According to ωB97X-D3(BJ), the product complex of the gas-phase reaction HF + Si(OH)3(Si(OH)3) → SiH(OH)3 + SiF(OH)3 (singlet; second reactant: a molecular model of an oxygen vacancy, which is an Si-Si bond; surface modeled: silica) has a r(Si–F) for the bond made in the reaction of 1.59 angstrom and a Si-F Mayer bond order (bond formed by the reaction) of 1.14.

According to ωB97X-D3(BJ), gaseous SiF2(NiPr2)⁺ (singlet, cation of: (diisopropylamido)difluorosilicon) has a central atom–ligand distance d(Si–F) of 1.556 angstrom, a Si–N distance of 1.636 angstrom, a F–Si–F angle of 108 degrees and a θ_F-Si-N of 126 degrees.

At the ωB97X-D3(BJ) level, the TS for the homogeneous vapor-phase exchange of ligands that converts TiF₄ and SiCl₄ into TiClF₃ and SiCl₃F (along the singlet reaction coordinate) shows a r(Si–F) for the bond being formed of 1.77 angstrom and a BO_Mayer(Si–F) of the forming bond of 0.69.

At the ωB97X-D3(BJ) level, gaseous SiF2(OMe) (name: difluoro(methoxo)silicon) shows a central atom–ligand distance d(Si–F) of 1.592 angstrom, a Si–O distance of 1.623 angstrom, a F–Si–F angle of 108 degrees, a min ∠F-Si-O of 107 degrees and a ∠(F–Si–O)_max of 110 degrees.

According to B3LYP-D4/C-PCM, the second transition state in the aqueous cleavage of the Si-F bond of Si(SiH3)3-F (a cluster model of silicon after a halogen's etch) by water (3 further explicit waters, in pure water, associative path; at this point: Si-F breaks and 2 H transfers) has a distance between the central Si and the leaving F of 2.128 angstrom and an imaginary frequency (absolute value) of 124 1/cm.

At the B3LYP-D4/C-PCM level, the first transition state in the aqueous cleavage of the Si-F bond of Si(OSiH3)(OH)2-F (a cluster model of fluorinated SiO2) by water (3 further explicit waters, in pure water, associative path; at this point: Si-O forms) shows a distance between the central Si and the leaving F of 1.656 angstrom, an imaginary frequency (absolute value) of 123 1/cm, a bond-forming Si–O distance of 2.223 angstrom and a ∠(forming bond, bond to LG) of 178 degrees.

According to ωB97X-D3(BJ), gaseous SiF3(NCO)⁺ (doublet, cation of: trifluoro(isocyanato)silane) has a central atom–ligand distance d(Si–F) of 1.543 angstrom, a Si–N distance of 1.823 angstrom, a θ_min(F–Si–F) of 114 degrees, a maximum F-Si-F angle of 116 degrees, a min ∠F-Si-N of 100 degrees and a ∠(F–Si–N)_max of 104 degrees.

At the ωB97X-D3(BJ) level, the ZrF₄ + Si₂H₆ → Zr(SiH₃)F₃ + SiH₃F silylation transition state in the gas phase (along the singlet reaction coordinate) shows a r(Si–F) for the bond being formed of 1.73 angstrom and a BO_Mayer(Si–F) of the forming bond of 0.74.

At the ωB97X-D3(BJ) level, gaseous SiF2ClBr⁻ (doublet, anion of: bromochlorodifluorosilane) shows a central atom–ligand distance d(Si–F) of 1.622 angstrom, a Si–Cl distance of 2.226 angstrom, a Si–Br distance of 2.472 angstrom, a θ_Br-Si-Cl of 160 degrees, a θ_Br-Si-F of 96 degrees and a θ_Cl-Si-F of 97 degrees.

According to ωB97X-D3(BJ), gaseous SiF3I (name: trifluoroiodosilane) has a central atom–ligand distance d(Si–F) of 1.575 angstrom, a Si–I distance of 2.369 angstrom, a F–Si–F angle of 108 degrees and a θ_F-Si-I of 111 degrees.

At the ωB97X-D3(BJ) level, gaseous SiF3(OH)⁺ (doublet, cation of: trifluoro(hydroxy)silane) shows a central atom–ligand distance d(Si–F) of 1.542 angstrom, a Si–O distance of 1.839 angstrom, a θ_min(F–Si–F) of 116 degrees, a maximum F-Si-F angle of 117 degrees, a min ∠F-Si-O of 97 degrees and a ∠(F–Si–O)_max of 103 degrees.

According to B3LYP-D4/C-PCM, the third transition state in the aqueous cleavage of the Si-F bond of Si(OH)2F-F by acid hydrolysis with H3O⁺ (3 further explicit waters, etchant at 1 mol/L, associative path; at this point: Si-F breaks and H transfer) has a distance between the central Si and the leaving F of 2.255 angstrom and an imaginary frequency (absolute value) of 229 1/cm.

At the ωB97X-D3(BJ) level, the MoO₂F₂ + Si₂H₆ → MoO₂(SiH₃)F + SiH₃F silylation transition state in the gas phase (along the singlet reaction coordinate) shows a r(Si–F) for the bond being formed of 1.90 angstrom and a BO_Mayer(Si–F) of the forming bond of 0.52.

At the ωB97X-D3(BJ) level, the abstraction reaction TaF₅ + SiH₃ → TaF₄ + SiH₃F in the gas phase shows a Si-F distance (new bond, second product) of 1.61 angstrom, a MBO of the newly formed Si–F bond in product 2 of 1.06 and a charge on the silicon centre in the second product by Hirshfeld partitioning of 0.43 e.

At the ωB97X-D3(BJ) level, the gas-phase protolysis SiF4 + HCl → SiClF3 + HF shows a reacting Si-F bond length in reactant 1 of 1.57 angstrom, a Mayer bond order of the reacting Si-F bond in the first reactant of 1.20, a Hirshfeld charge of Si in the first reactant of 0.69 e, a bond distance d(H–Cl) (reactant 2, reacting bond) of 1.28 angstrom and a Mayer bond order of the second reactant's reacting hydrogen–chlorine bond of 0.99.

At the ωB97X-D3(BJ) level, gaseous SiF(OSiH3)⁻ (doublet, anion of: fluoro(siloxo)silicon) shows a central atom–ligand distance d(Si–F) of 1.703 angstrom, a central atom–ligand distance d(Si–O) of 1.741 angstrom and a F-Si-O angle (at the central atom) of 95 degrees.

According to ωB97X-D3(BJ), gaseous SiFBrI2 (name: bromofluorodiiodosilane) has a Si–F distance of 1.587 angstrom, a Si–Br distance of 2.182 angstrom, a central atom–ligand distance d(Si–I) of 2.387 angstrom, a θ_Br-Si-F of 108 degrees, a min ∠Br-Si-I of 110 degrees and a ∠(Br–Si–I)_max of 111 degrees.

At the ωB97X-D3(BJ) level, the gas-phase formation of SiF₃OCHO and HF from SiF₄ and HCOOH by protonolysis shows a reacting Si-F bond length in reactant 1 of 1.57 angstrom, a Mayer bond order of the reacting Si-F bond in the first reactant of 1.20, a Hirshfeld charge of Si in the first reactant of 0.69 e, a bond distance d(H–O) (reactant 2, reacting bond) of 0.97 angstrom and a Mayer bond order of the second reactant's reacting hydrogen–oxygen bond of 0.95.

According to ωB97X-D3(BJ), the gas-phase insertion SiF4 + SiH2 → SiH2FSiF3 has a reacting Si-F bond length in reactant 1 of 1.57 angstrom, a Mayer bond order of the reacting Si-F bond in the first reactant of 1.20 and a Hirshfeld charge of Si in the first reactant of 0.69 e.

According to PBE0-D3(BJ), gaseous SiH2F2 has a Si-F bond length of 1.59 angstrom and a Si-H bond length of 1.47 angstrom.

According to B3LYP-D4/C-PCM, the intermediate in the aqueous cleavage of the Si-F bond of Si(SiH3)3-F (a cluster model of silicon after a halogen's etch) by water (3 further explicit waters, in pure water, associative path; at this point: adduct) has a distance between the central Si and the leaving F of 1.812 angstrom, a d(Si–O) of the new bond of 1.914 angstrom and an angle between the newly formed bond and the leaving-group bond of 177 degrees.

At the B3LYP-D4/C-PCM level, the first transition state in the aqueous cleavage of the Si-F bond of Si(OH)F2-F by OH⁻ (3 further explicit waters, etchant at 1 mol/L, associative path; at this point: Si-O forms and 2 H transfers) shows a distance between the central Si and the leaving F of 1.673 angstrom, an imaginary frequency (absolute value) of 815 1/cm, a bond-forming Si–O distance of 2.026 angstrom and a ∠(forming bond, bond to LG) of 171 degrees.

At the ωB97X-D3(BJ) level, gaseous SiF2(SH)⁺ (singlet, cation of: difluoro(sulfanyl)silicon) shows a central atom–ligand distance d(Si–F) of 1.537 angstrom, a Si–S distance of 2.010 angstrom, a F–Si–F angle of 116 degrees, a min ∠F-Si-S of 121 degrees and a ∠(F–Si–S)_max of 124 degrees.

According to B3LYP-D4/C-PCM, the intermediate in the aqueous cleavage of the Si-F bond of SiH3-F by OH⁻ (3 further explicit waters, etchant at 1 mol/L, associative path; at this point: adduct) has a distance between the central Si and the leaving F of 1.780 angstrom, a d(Si–O) of the new bond of 1.850 angstrom and an angle between the newly formed bond and the leaving-group bond of 177 degrees.